| compound | symmetry | case | theory | remark | result | experimental value |
|---|---|---|---|---|---|---|
| NbTi4N5 | #87 | (001) surface plane | DFT (r2SCAN) | - | Ead (intact NH3, r2SCAN) -0.83 eV | - |
| elpasolite (AlNaK2F6) | - | - | hybrid DFT (HSE06) | - | calculated electronic band gap 9.51 eV | - |
| Ga2Mg3Se6 | #1 | - | r2SCAN+rVV10 | - | B0 39 GPa | - |
| PbMg2N | #194 | (0001) surface plane | DFT (r2SCAN) | on the Mg side of (0001), nearest to Mg | dissociative adsorption barrier of gas-phase H2 (r2SCAN) 0.869 eV; energy of dissociatively adsorbed H2 with adjacent fragments, using the r²SCAN functional -1.02 eV; energy of the H2 dissociation transition state with the r2SCAN functional 0.87 eV | - |
| CaTcO3 | Pnma | - | DFT (r2SCAN) | - | density 5.33 g/cc; energy relative to competing phases -55 meV atom⁻¹; E_coh 5.80 eV/atom | - |
| ordered GaSb0.5As0.5 | #122 | - | DFT (r2SCAN) | - | cell volume per atom 25.6 Å³/atom | - |
| CoTa2Si2 | #12 | (11-2) surface plane | DFT (r2SCAN) | - | work function Φ 4.57 eV | - |
| Cd(H2PO3)2·H2O | #2 | - | r2SCAN+rVV10 | - | E_form -1.46 eV/atom | - |
| In3PdCa2 | #8 | neutral palladium vacancy | DFT (r2SCAN) | - | net magnetic moment of the vacancy supercell relative to the pristine supercell 0.00 Bohr magnetons | - |
| ordered Mg0.5Cd0.5GeAs2 | #82 | - | HSEsol | - | magnetic moment 0.00 μB/atom | - |
| CuC6N4H6 | P21/c | - | r2SCAN+rVV10 | - | elongation of the Wulff polyhedron 1.36; degree of flatness of the equilibrium particle shape 1.67; ⟨γ⟩_Wulff 0.24 J/m2; nanoparticle formation energy (size 5 nm) 0.061 eV/atom | - |
| Ba5O4 | #87 | - | r2SCAN+rVV10 | - | shear modulus of elasticity 30 GPa; E 75 GPa | - |
| beta′-Mg9Si5 | - | - | r2SCANh | - | calculated electronic band gap 0.37 eV | - |
| CrO3 | #40 | - | DFT (r2SCAN) | - | E_form -1.64 eV/atom | formation enthalpy = -571 kJ/mol (298 K) |
| α-Ga4GeO8 | #12 | - | hybrid DFT (HSE06) | - | calculated electronic band gap 4.25 eV | - |
| Nb5Sr4O15 | #12 | - | r2SCAN+rVV10 | - | calculated electronic band gap 0.00 eV | - |
| Fe11Ti5O24 | P1 | neutral O vacancy, O-rich | DFT (r2SCAN) | - | E_form 4.39 eV | - |
| Sr3B2O6 | #58 | - | DFT (r2SCAN) | - | density 3.95 g/cc; energy relative to competing phases 59 meV atom⁻¹; E_coh 6.20 eV/atom | - |
| CaRb2Cl4 | #139 | - | DFT (r2SCAN) | - | E_form -2.47 eV/atom | - |
| MAX-phase GaZr2C | - | - | revTPSS | - | magnetic moment 0.00 μB/atom | - |
| In3Se4 | #166 | - | r2SCAN+rVV10 | - | E_form -0.65 eV/atom | - |
| HfSi2O6 | #15 | (110) surface plane | DFT (r2SCAN) | - | surface formation energy 1.50 J/m2 | - |
| CdAg2SiTe4 | #121 | (001) surface plane, another termination | r2SCAN+rVV10 | may be polar | surface formation energy 0.85 J/m2 | - |
| Fe7Os | Im-3m | (411) surface | DFT (r2SCAN) | - | surface formation energy 2.72 J/m2 | - |